Within transition-state theory on ωB97M-V//r2SCAN+rVV10, the reaction O-H* + HfCp2Me2 → O-Hf(C5H5)Me2* + CpH (HfCp2Me2 = bis(cyclopentadienyl)dimethylhafnium) at a full inhibitor layer of trimethoxy(propyl)silane (bound by Si(nPr)(OMe)3 + H* → SiC5H13O2* + CH4O; 2.5 per nm²), less one molecule per cell, on amorphous HfO2 with 6.7 OH per nm² (1.19 nm² cell, gas at 10 Pa) (remark: not checked against measurements; from a constrained structure, not a true saddle; one patch of a glass that a learned potential made; with estimated vibrations) is found to have a log10 of the surface reaction rate constant relative to the adsorbed state, k in s⁻¹, T = 250 °C of -18.7.
The reaction O-[C3H9Si]* + HfCl4 → O-HfCl3* + [C3H9Si]Cl at a full inhibitor layer of (dimethylamino)trimethylsilane (bound by SiMe3(NMe2) + H* → SiC3H9* + C2H7N; 2.0 per nm²), less one molecule per cell, on β-Si3N4(0001) with 6.0 OH/nm² and 6.0 NH/nm² (1.50 nm² slab cell, gas phase at 10 Pa) was studied in transition-state theory on rev-vdW-DF2//r2SCAN+rVV10 (remark: not checked against measurements; the slab has a lower form; with estimated vibrations), where its log10 of the surface reaction rate constant relative to the adsorbed state, k in s⁻¹, T = 250 °C equals -19.8.